Calculated properties

formula & symmetry & functional & adsorption energy of H$_2$O calculated with the r²SCAN functional [eV] & adsorption energy of NH$_3$ calculated with the r²SCAN functional [eV] & r²SCAN relative adsorption energy ΔΔE_ads(H$_2$O − NH$_3$) [eV] \\
\hline
orthorhombic RuIr$_5$(131) surface & Cmmm & r²SCAN & -0.68 & -1.26 & 0.581 \\
orthorhombic Ta$_4$Mo$_3$Fe(001) surface & Pmmm & r²SCAN & -0.81 & -1.15 & 0.336 \\